| formula | space group | functional | result |
|---|---|---|---|
| GeSb2Te4 | R3m, rhombohedral | r2SCAN+rVV10 | mean on-site force constant Φii of Ge 66 N/m; mean on-site force constant Φii of Sb 70 N/m; mean on-site force constant Φii of Te 69 N/m |
| Ca3Ge(SO4)2(OH)6·3H2O | P6_3/mmc, hexagonal | DFT (r2SCAN) | mean on-site force constant Φii of Ca 122 N/m; mean on-site force constant Φii of Ge 476 N/m; mean on-site force constant Φii of H 271 N/m; mean on-site force constant Φii of S 1265 N/m; mean on-site force constant Φii of O 414 N/m |
| NbS3-I | P-1 | r2SCAN+rVV10 | mean on-site force constant Φii of Nb 328 N/m; mean on-site force constant Φii of S 184 N/m |
| Cs3AuO | P6_3/mmc, hexagonal | r2SCAN+rVV10 | mean on-site force constant Φii of Cs 39 N/m; mean on-site force constant Φii of Au 12 N/m; mean on-site force constant Φii of O 56 N/m |
| hexagonal BN | - | r2SCAN+rVV10 | mean on-site force constant Φii of B 632 N/m; mean on-site force constant Φii of N 655 N/m |
| SbSiSe3 | R-3 | r2SCAN+rVV10 | mean on-site force constant Φii of Sb 85 N/m; mean on-site force constant Φii of Si 246 N/m; mean on-site force constant Φii of Se 102 N/m |
| ordered Hf0.5Zr0.5RhSb | R3m, rhombohedral | DFT (r2SCAN) | mean on-site force constant Φii of Hf 189 N/m; mean on-site force constant Φii of Zr 188 N/m; mean on-site force constant Φii of Rh 185 N/m; mean on-site force constant Φii of Sb 181 N/m |
| Zr5Ge3 | P6_3/mcm, hexagonal | DFT (r2SCAN) | mean on-site force constant Φii of Zr 166 N/m; mean on-site force constant Φii of Ge 149 N/m |
| chalcocyanite (CuSO4) | - | DFT (r2SCAN) | mean on-site force constant Φii of Cu 186 N/m; mean on-site force constant Φii of S 1180 N/m; mean on-site force constant Φii of O 365 N/m |
| SrScAsH2 | Cmcm, orthorhombic | DFT (r2SCAN) | mean on-site force constant Φii of Sr 85 N/m; mean on-site force constant Φii of Sc 140 N/m; mean on-site force constant Φii of As 114 N/m; mean on-site force constant Φii of H 50 N/m |
| YNbRh2Bi2 | Pmn2_1, orthorhombic | DFT (r2SCAN) | mean on-site force constant Φii of Y 138 N/m; mean on-site force constant Φii of Nb 171 N/m; mean on-site force constant Φii of Rh 161 N/m; mean on-site force constant Φii of Bi 162 N/m |
| BaSb2O4 | C2/m, monoclinic | r2SCAN+rVV10 | mean on-site force constant Φii of Ba 105 N/m; mean on-site force constant Φii of Sb 315 N/m; mean on-site force constant Φii of O 175 N/m |